{"compound": "Zr6GaAl", "space_group": "P-6m2", "method": "r²SCAN+SOC", "D(E) averaged from about 0.4 eV below to about 0.4 eV above E_F [states/eV per atom]": 0.814}